crystal & symmetry & system & method & result \\
\hline
YIr2B2C & #139 & - & DFT-PBEsol & bulk resistivity × MFP, basal plane 11.44 10⁻¹⁶ Ω m²; ρλ product along [001] 14.38 10⁻¹⁶ Ω m²; Poisson's ratio (Voigt–Reuss–Hill average) 0.376; isotropic aggregate V_P 5.406 km s⁻¹; polycrystalline transverse sound velocity 2.411 km s⁻¹; Debye temperature Θ_D from the average sound velocity 350.5 K \\
hcp Zn & P63/mmc & started as hcp & DFT-PBEsol & bulk resistivity × MFP, basal plane 10.32 10⁻¹⁶ Ω m²; ρλ product along [001] 7.549 10⁻¹⁶ Ω m² \\
CuZr2N & #160 & - & DFT-r2SCAN & bulk resistivity × MFP, basal plane 22.74 10⁻¹⁶ Ω m²; ρλ product along [001] 33.81 10⁻¹⁶ Ω m² \\
HfTiOS & R3m & - & r2SCAN+rVV10 & bulk resistivity × MFP, basal plane 11.26 10⁻¹⁶ Ω m²; ρλ product along [001] 19.19 10⁻¹⁶ Ω m² \\
ZrVAl2 & I4/mmm & on the lattice of TiVAl2 & DFT-r2SCAN & bulk resistivity × MFP, basal plane 11.46 10⁻¹⁶ Ω m²; ρλ product along [001] 11.88 10⁻¹⁶ Ω m² \\
Sc2IrSn & #123 & - & DFT-PBEsol & bulk resistivity × MFP, basal plane 19.98 10⁻¹⁶ Ω m²; ρλ product along [001] 11.53 10⁻¹⁶ Ω m²; Poisson's ratio (Voigt–Reuss–Hill average) 0.322; isotropic aggregate V_P 4.256 km s⁻¹; polycrystalline transverse sound velocity 2.182 km s⁻¹; Debye temperature Θ_D from the average sound velocity 271.9 K \\
Mg2TiAl & #123 & cell parameters taken from Mg2TiSn & DFT-PBEsol & bulk resistivity × MFP, basal plane 15.42 10⁻¹⁶ Ω m²; ρλ product along [001] 20.46 10⁻¹⁶ Ω m² \\
Y3PtZn2 & #123 & - & DFT-PBEsol & bulk resistivity × MFP, basal plane 13.16 10⁻¹⁶ Ω m²; ρλ product along [001] 25.21 10⁻¹⁶ Ω m²; Poisson's ratio (Voigt–Reuss–Hill average) 0.289; isotropic aggregate V_P 4.185 km s⁻¹; polycrystalline transverse sound velocity 2.281 km s⁻¹; Debye temperature Θ_D from the average sound velocity 273.1 K \\
BaSrCu4 & #191 & - & DFT-PBEsol & bulk resistivity × MFP, basal plane 13.82 10⁻¹⁶ Ω m²; ρλ product along [001] 26.37 10⁻¹⁶ Ω m²; Poisson's ratio (Voigt–Reuss–Hill average) 0.296; isotropic aggregate V_P 3.678 km s⁻¹; polycrystalline transverse sound velocity 1.981 km s⁻¹; Debye temperature Θ_D from the average sound velocity 233.8 K \\
ScCoNiB2 & #119 & - & DFT-PBEsol & bulk resistivity × MFP, basal plane 12.97 10⁻¹⁶ Ω m²; ρλ product along [001] 6.438 10⁻¹⁶ Ω m²; Poisson's ratio (Voigt–Reuss–Hill average) 0.223; isotropic aggregate V_P 8.296 km s⁻¹; polycrystalline transverse sound velocity 4.951 km s⁻¹; Debye temperature Θ_D from the average sound velocity 760.0 K \\
BaLaZn2Si2 & #164 & - & DFT-PBEsol & bulk resistivity × MFP, basal plane 16.91 10⁻¹⁶ Ω m²; ρλ product along [001] 44.62 10⁻¹⁶ Ω m²; Poisson's ratio (Voigt–Reuss–Hill average) 0.222; isotropic aggregate V_P 4.745 km s⁻¹; polycrystalline transverse sound velocity 2.837 km s⁻¹; Debye temperature Θ_D from the average sound velocity 325.2 K \\
BaAu3 & R-3m & - & DFT-PBEsol & bulk resistivity × MFP, basal plane 15.13 10⁻¹⁶ Ω m²; ρλ product along [001] 85.98 10⁻¹⁶ Ω m²; Poisson's ratio (Voigt–Reuss–Hill average) 0.349; isotropic aggregate V_P 2.724 km s⁻¹; polycrystalline transverse sound velocity 1.311 km s⁻¹; Debye temperature Θ_D from the average sound velocity 149.3 K \\